B2GP-PLYP-D3(BJ)//ωB97X-D3(BJ) gives the gas-phase dissociation 4-MeOC6H4NH2 → C6H6NO (SMILES Nc1ccc([O])cc1) + CH3 (parent molecule: 4-methoxyaniline) (remark: not checked against measurements; spin-contaminated) a dissociation energy at 0 K of 2.47 eV.

r2SCAN-D4/SMD//B3LYP-D4 predicts that OH⁻-mediated In–N bond scission in the InN model cluster In(OH)<sub>2</sub>(H<sub>2</sub>O)-NH<sub>2</sub> in water (3 further explicit waters, etchant at 1 mol/L, hydrolysis) (remark: this method missed its lab check; the change with temperature is unreliable; the metal has fewer neighbors than in many solids, so may react far more easily than its film; the metal may hold too few waters; ωB97M-V's barriers on metals are below measured ones) has a decadic logarithm of the Eyring–Polanyi rate per bond in s⁻¹ at 80 °C with etchant at 1 mol dm⁻³ of 8.4.

LAK on r2SCAN geometries gives a Ga atom (neighbours O at 1.83, 1.83, 1.97 and 2.23 Å; H at 1.70 Å; nearest metal In at 2.94 Å; 1.7 Å from the defect) at an O vacancy holding one H (charge +1; as H on metal; the missing O was bonded to 2 In and 1 Ga; nearest metals Ga at 1.9 Å, In at 2.1 Å, In at 2.7 Å, In at 3.5 Å and In at 3.6 Å) in non-crystalline InGaZnO<sub>4</sub> (remark: such values missed their lab check; a learned potential made the glass) a C_Q(⁷¹Ga) of -20.8 MHz and an EFG tensor asymmetry of 0.44.

rev-vdW-DF2 gives the reaction Al(CH3)2F* → Al(CH3)2* + F* on Al-terminated RuAl(100) (remark: this method puts whole depositions too far uphill) a reaction energy at infinite separation of the adsorbed species of 0.81 eV.

r2SCAN+rVV10 gives the reaction Si-O + HF → Si-F + H-O of one molecule with one Si-O bond in amorphous SiO<sub>2</sub> (low density) (at one 1.62 Å bond picked as typical, with the attacked Si bonded to 4 O, and the leaving O to 2 Si at an angle of 129° to the bond) (remark: this method missed its lab check on reaction energies; the glass is a bond-switching model) a ΔG<sub>r</sub> (T = 25 °C, p<sub>i</sub> = 1 bar for every gas) of 0.72 eV, a ΔG<sub>r</sub> (T = 400 °C, p<sub>i</sub> = 1 bar for every gas) of 1.27 eV and a ΔG<sub>r</sub> (T = 900 °C, p<sub>i</sub> = 1 bar for every gas) of 1.98 eV.

LAK on r2SCAN geometries gives an O atom (of a hydroxyl; neighbours Zn at 2.00 Å (which has 3 O), Zn at 2.02 Å (5 O), In at 2.16 Å (6 O); H at 1.010 Å; 1.01 Å from the defect) at interstitial H (charge -1; as a hydroxyl; nearest metals Zn at 2.3 Å, Zn at 2.4 Å, In at 2.7 Å, Zn at 2.7 Å and Zn at 2.8 Å) in amorphous In-Zn oxide (In:Zn = 1:3) (remark: such values missed their lab check; a learned potential made the glass; it may ionize in a larger cell; metals trap two of the electrons, and in HSE06 such forms are almost never as stable as charge +1) an electric quadrupole coupling constant C_Q of the O-17 nucleus of -4.06 MHz and an EFG tensor asymmetry of 0.54.

harmonic transition-state theory on r2SCAN+rVV10//rev-vdW-DF2 predicts that the reaction AlH3I* + TiI3* → TiHI3* + AlH2I* on Al-terminated Al3Ti(110) (remark: the same calculation in rev-vdW-DF2 missed its lab check on barriers; may include the slab's own magnetism) has a log10 of the forward rate constant in s⁻¹ at 200 °C, per site at unit coverages of 10.0, a log10 of the forward rate constant in s⁻¹ at 300 °C, per site at unit coverages of 10.5, a log10 of the forward rate constant in s⁻¹ at 400 °C, per site at unit coverages of 10.8 and a log10 of the reverse reaction rate per site in s⁻¹ at unit coverages and 300 °C of 8.7.

r2SCAN+rVV10 gives the reaction OH(surface) + 1/2 F2(g) → F(surface) + 1/2 O2(g) + 1/2 H2(g) on hydroxylated rutile SnO2(110), with 4.7 terminal OH and 4.7 bridging OH per nm², after replacing 9.3 OH per nm² by F (1.29 nm² cell) (remark: not checked against measurements; sensitive to the slab's thickness) a mean differential reaction energy over the range from zero to this coverage of -0.33 eV.

DFT (r2SCAN) gives vanadium (V, which isn't a vacancy) on Hf's site in monoclinic HfO2 in P21/c (net spin 0 μB at charge +1 and 1 μB at charge 0) (remark: from an extrapolated curve; such barriers missed their lab check, and real ones can be far lower) an electron capture barrier E<sub>b</sub> (classical, CCD, initial charge state q = +1) of 1.27 eV.

RPBE + transition-state theory with a kT/h prefactor gives a regular Si-O bond near the interface of SiO2 on Si0.75Ge0.25(001) strained to Si (0.6 Å into the Si0.75Ge0.25 from interface 1, total charge 0, reaction: Si-O + H2O → Si-OH + H-O) (remark: one path at one site in one model; not checked against measurements) a log₁₀ of the forward reaction rate (s⁻¹) including zero-point energy at 125 °C of -4.7 and a log₁₀ of the forward reaction rate (s⁻¹) including zero-point energy at 400 °C of 2.7.

r2SCAN+rVV10 predicts that one Rh adatom on freestanding monolayer h-BN with a ring vacancy of six atoms whose 6 edge atoms each bear one H (at the transition state for passing through) has an energy penalty for distorting the sheet of 0.33 eV.

DFT (r2SCAN) predicts that monoclinic (P21/c) ZrO2 with Ge on 6.25% of the cation sites, with the dopants filling adjacent cation planes in turn, normal to the polar phase's b axis (stress-free, Zr30Ge2O64 cell) (remark: not checked against measurements) has a direction-averaged optical permittivity of 4.80.

hybrid DFT (HSE06) gives the In-Al pair (InSi–AlSi) in c-silicon (in its lowest form at each charge) (remark: the pair may not be bound) a formation enthalpy change ΔH<sub>f</sub> of the defect (q = -2, E<sub>F</sub> = E<sub>VBM</sub>) at +1.5% hydrostatic volumetric strain of -151 meV.

PBEsol + Boltzmann transport with a constant mean free path predicts that Hf2GaSb3 in P-4m2 (r2SCAN structure) (remark: not checked against measurements) has a [ρ(B) − ρ(0)]/ρ(0) (orbital, B ⊥ J, mean of three axes, Bλ = 100 T nm) of 1.1 %, a [ρ(B) − ρ(0)]/ρ(0) (orbital, B ⊥ J, mean of three axes, Bλ = 1000 T nm) of 49 %, an ordinary (orbital) longitudinal magnetoresistance averaged over three axes at a field–mean-free-path product of 100 T nm of 0.37 % and an ordinary (orbital) longitudinal magnetoresistance averaged over three axes at a field–mean-free-path product of 1000 T nm of 12 %.

RPBE//rev-vdW-DF2 predicts that HCOOH(ads) → CHOH(ads) + O(ads) on Mo(110) at a F precoverage of 7.1 nm⁻² (1.12 nm² cell) (remark: the barrier may be too high, as the path starts above the reactants' lowest state; the layer rearranges into a higher form than its reference, and a lower one may exist; any barrier to entering the layer is left out) has a transition-state energy referenced to the vapor-phase reactant of 0.22 eV.

r2SCAN+rVV10 predicts that a 2-atom Mn cluster on bare Ti-terminated TiN(111) (lowest form found, unreacted with the surface) (remark: this method missed its lab check; the slab's magnetism may be an artefact) has an energy gain per atom on clustering of isolated adatoms (positive if clustering is favorable) of -0.03 eV, an energy to remove one atom from the cluster as an isolated adatom of -0.06 eV and an average binding energy per atom of the supported cluster, free-atom reference (positive = bound) of 3.02 eV.